Ba2LiCu (P4/mmm)
functional: PET-MAD-S 1.6 (machine-learned potential)
elastic constant C44: 11.25 GPa
Poisson's ratio (Hill average): 0.278
longitudinal speed of sound in a polycrystal: 2.558 km/s
transverse speed of sound in a polycrystal: 1.419 km/s
elastic Debye temperature: 144.3 K

Ba<sub>2</sub>MgS<sub>3</sub> (P-3m1, no. 164)
functional: PET-OMat-S (machine-learned potential)
elastic constant C44: 30.77 GPa
Poisson's ratio (Hill average): 0.322
longitudinal speed of sound in a polycrystal: 4.333 km/s
transverse speed of sound in a polycrystal: 2.221 km/s
elastic Debye temperature: 244.5 K

Ta3C2 (R-3c)
functional: PET-OMAD-S (machine-learned potential)
elastic constant C44: 170.2 GPa
Poisson's ratio (Hill average): 0.257
longitudinal speed of sound in a polycrystal: 5.673 km/s
transverse speed of sound in a polycrystal: 3.243 km/s
elastic Debye temperature: 461.2 K

GaGeSb (R-3m, no. 166)
functional: MACE-MPA-0 (machine-learned potential)
elastic constant C44: 16.08 GPa
Poisson's ratio (Hill average): 0.317
Vickers hardness (empirical estimate): 3.060 GPa
longitudinal speed of sound in a polycrystal: 3.805 km/s
transverse speed of sound in a polycrystal: 1.969 km/s
elastic Debye temperature: 216.2 K

ScPtAgIn (F-43m, no. 216)
functional: HSE06
elastic constant C44: 68.50 GPa
Poisson's ratio (Hill average): 0.358

chalcopyrite CuInS<sub>2</sub>
functional: PBEsol
elastic constant C44: 38.71 GPa
Poisson's ratio (Hill average): 0.343
longitudinal speed of sound in a polycrystal: 4.793 km/s
transverse speed of sound in a polycrystal: 2.342 km/s
elastic Debye temperature: 284.9 K
observed: Debye temperature 273 K (chalcopyrite, low-temperature limit, T to 0 K)

Al<sub>2</sub>NP (P3m1, no. 156)
functional: PET-MAD-S 1.6 (machine-learned potential)
elastic constant C44: 58.63 GPa
Poisson's ratio (Hill average): 0.281
Vickers hardness (empirical estimate): 9.577 GPa
longitudinal speed of sound in a polycrystal: 8.700 km/s
transverse speed of sound in a polycrystal: 4.797 km/s
elastic Debye temperature: 646.8 K

LaZrN2 (R-3m)
functional: MACE-MPA-0 (machine-learned potential)
elastic constant C44: 112.2 GPa
Poisson's ratio (Hill average): 0.246
longitudinal speed of sound in a polycrystal: 6.809 km/s
transverse speed of sound in a polycrystal: 3.953 km/s
elastic Debye temperature: 533.0 K

CaB<sub>2</sub>C<sub>2</sub> (I4/mcm, no. 140)
functional: PET-OMAD-S (machine-learned potential)
elastic constant C44: 57.20 GPa
Poisson's ratio (Hill average): 0.213
longitudinal speed of sound in a polycrystal: 9.973 km/s
transverse speed of sound in a polycrystal: 6.020 km/s
elastic Debye temperature: 909.3 K

Y<sub>3</sub>Ag<sub>2</sub>Al (P4/mmm, no. 123)
functional: SevenNet-l3i5 (machine-learned potential)
elastic constant C44: 33.10 GPa
Poisson's ratio (Hill average): 0.352
longitudinal speed of sound in a polycrystal: 4.082 km/s
transverse speed of sound in a polycrystal: 1.949 km/s
elastic Debye temperature: 226.0 K

Al<sub>4</sub>P<sub>2</sub>AsSb (R3m, no. 160)
functional: PET-OMat-S (machine-learned potential)
elastic constant C44: 30.87 GPa
Poisson's ratio (Hill average): 0.274
Vickers hardness (empirical estimate): 5.308 GPa
longitudinal speed of sound in a polycrystal: 5.920 km/s
transverse speed of sound in a polycrystal: 3.304 km/s
elastic Debye temperature: 381.7 K

CaSc<sub>2</sub>Pd<sub>3</sub> (P4/mmm, no. 123)
functional: SevenNet-l3i5 (machine-learned potential)
elastic constant C44: 17.39 GPa
Poisson's ratio (Hill average): 0.386
longitudinal speed of sound in a polycrystal: 4.161 km/s
transverse speed of sound in a polycrystal: 1.791 km/s
elastic Debye temperature: 223.4 K

Zn<sub>6</sub>SeTe<sub>5</sub> (R3, no. 146)
functional: Stillinger-Weber (force field)
elastic constant C44: 21.39 GPa
Poisson's ratio (Hill average): 0.327
longitudinal speed of sound in a polycrystal: 4.042 km/s
transverse speed of sound in a polycrystal: 2.050 km/s
elastic Debye temperature: 227.1 K

Ti<sub>2</sub>PtCuAl<sub>2</sub> (P-6m2, no. 187)
functional: MACE-MPA-0 (machine-learned potential)
elastic constant C44: 40.87 GPa
Poisson's ratio (Hill average): 0.316
longitudinal speed of sound in a polycrystal: 5.307 km/s
transverse speed of sound in a polycrystal: 2.755 km/s
elastic Debye temperature: 372.1 K

Zn<sub>6</sub>S<sub>3</sub>Se<sub>2</sub>Te (P31m, no. 157)
functional: PET-OMat-S (machine-learned potential)
elastic constant C44: 22.57 GPa
Poisson's ratio (Hill average): 0.299
longitudinal speed of sound in a polycrystal: 4.463 km/s
transverse speed of sound in a polycrystal: 2.391 km/s
elastic Debye temperature: 280.2 K

Mg<sub>2</sub>Pt<sub>5</sub>Cu (I4/mmm, no. 139)
functional: EAM (force field)
elastic constant C44: 75.07 GPa
Poisson's ratio (Hill average): 0.371
longitudinal speed of sound in a polycrystal: 4.291 km/s
transverse speed of sound in a polycrystal: 1.944 km/s
elastic Debye temperature: 263.2 K

MoTa<sub>2</sub>V<sub>3</sub>C<sub>3</sub> (P3m1, no. 156)
functional: PET-OMat-S (machine-learned potential)
elastic constant C44: 74.80 GPa
Poisson's ratio (Hill average): 0.305
longitudinal speed of sound in a polycrystal: 6.114 km/s
transverse speed of sound in a polycrystal: 3.237 km/s
elastic Debye temperature: 467.6 K

HgZn<sub>3</sub>S<sub>2</sub>Te<sub>2</sub> (P3m1, no. 156)
functional: Stillinger-Weber (force field)
elastic constant C44: 23.58 GPa
Poisson's ratio (Hill average): 0.348
longitudinal speed of sound in a polycrystal: 4.563 km/s
transverse speed of sound in a polycrystal: 2.204 km/s
elastic Debye temperature: 251.8 K

In<sub>7</sub>As<sub>2</sub>Sb<sub>5</sub> (R3m, no. 160)
functional: PBEsol
elastic constant C44: 19.00 GPa
Poisson's ratio (Hill average): 0.300
Vickers hardness (empirical estimate): 3.163 GPa
longitudinal speed of sound in a polycrystal: 3.601 km/s
transverse speed of sound in a polycrystal: 1.925 km/s
elastic Debye temperature: 200.0 K

WC-type ZrTe
functional: PET-OMAD-S (machine-learned potential)
elastic constant C44: 103.3 GPa
Poisson's ratio (Hill average): 0.235
longitudinal speed of sound in a polycrystal: 4.886 km/s
transverse speed of sound in a polycrystal: 2.877 km/s
elastic Debye temperature: 331.9 K

WPd<sub>2</sub>Ag (P4/mmm, no. 123)
functional: MACE-MPA-0 (machine-learned potential)
elastic constant C44: 66.67 GPa
Poisson's ratio (Hill average): 0.326
longitudinal speed of sound in a polycrystal: 4.308 km/s
transverse speed of sound in a polycrystal: 2.188 km/s
elastic Debye temperature: 289.5 K

Mn<sub>2</sub>Co (P-3m1, no. 164)
functional: r2SCAN
remark: doubtful
elastic constant C44: 69.30 GPa
Poisson's ratio (Hill average): 0.250
longitudinal speed of sound in a polycrystal: 5.183 km/s
transverse speed of sound in a polycrystal: 2.992 km/s
elastic Debye temperature: 423.3 K

Sr<sub>4</sub>MgO<sub>5</sub> (I4/mmm, no. 139)
functional: MACE-MPA-0 (machine-learned potential)
elastic constant C44: 58.64 GPa
Poisson's ratio (Hill average): 0.217
longitudinal speed of sound in a polycrystal: 5.953 km/s
transverse speed of sound in a polycrystal: 3.580 km/s
elastic Debye temperature: 464.4 K

PbGe<sub>4</sub>Si (P3m1, no. 156)
functional: MACE-MPA-0 (machine-learned potential)
elastic constant C44: 21.61 GPa
Poisson's ratio (Hill average): 0.309
longitudinal speed of sound in a polycrystal: 3.987 km/s
transverse speed of sound in a polycrystal: 2.097 km/s
elastic Debye temperature: 237.5 K

HfZr<sub>3</sub>V<sub>4</sub>N<sub>4</sub> (I4mm, no. 107)
functional: MACE-MPA-0 (machine-learned potential)
elastic constant C44: 112.1 GPa
Poisson's ratio (Hill average): 0.273
longitudinal speed of sound in a polycrystal: 7.239 km/s
transverse speed of sound in a polycrystal: 4.044 km/s
elastic Debye temperature: 573.2 K

Mg<sub>2</sub>GeSiSb<sub>4</sub> (I-4, no. 82)
functional: PET-OMat-S (machine-learned potential)
elastic constant C44: 25.06 GPa
Poisson's ratio (Hill average): 0.295
longitudinal speed of sound in a polycrystal: 3.946 km/s
transverse speed of sound in a polycrystal: 2.128 km/s
elastic Debye temperature: 223.3 K

Hf<sub>3</sub>TiC<sub>2</sub>N<sub>2</sub> (P4/mmm, no. 123)
functional: PET-OMat-S (machine-learned potential)
elastic constant C44: 153.3 GPa
Poisson's ratio (Hill average): 0.215
longitudinal speed of sound in a polycrystal: 6.473 km/s
transverse speed of sound in a polycrystal: 3.900 km/s
elastic Debye temperature: 567.1 K

LaMn2AlGaC (P4mm)
functional: HSE06
remark: doubtful
elastic constant C44: 76.24 GPa
Poisson's ratio (Hill average): 0.204
longitudinal speed of sound in a polycrystal: 5.533 km/s
transverse speed of sound in a polycrystal: 3.374 km/s
elastic Debye temperature: 433.5 K

Y4Ti4Ga3Ge (I4mm)
functional: PET-OMat-S (machine-learned potential)
elastic constant C44: 39.54 GPa
Poisson's ratio (Hill average): 0.283
longitudinal speed of sound in a polycrystal: 4.791 km/s
transverse speed of sound in a polycrystal: 2.637 km/s
elastic Debye temperature: 314.2 K

HfZr<sub>2</sub>MoN<sub>4</sub> (P-6m2, no. 187)
functional: PET-MAD-S 1.6 (machine-learned potential)
elastic constant C44: 139.3 GPa
Poisson's ratio (Hill average): 0.228
longitudinal speed of sound in a polycrystal: 6.841 km/s
transverse speed of sound in a polycrystal: 4.060 km/s
elastic Debye temperature: 596.7 K

NiAu<sub>2</sub> (I4/mmm, no. 139)
functional: PBEsol
elastic constant C44: 73.68 GPa
Poisson's ratio (Hill average): 0.407
longitudinal speed of sound in a polycrystal: 3.731 km/s
transverse speed of sound in a polycrystal: 1.474 km/s
elastic Debye temperature: 202.6 K

Sc3Al2N5 (I4/mmm)
functional: PET-OMAD-S (machine-learned potential)
elastic constant C44: 180.7 GPa
Poisson's ratio (Hill average): 0.185
longitudinal speed of sound in a polycrystal: 10.14 km/s
transverse speed of sound in a polycrystal: 6.305 km/s
elastic Debye temperature: 955.2 K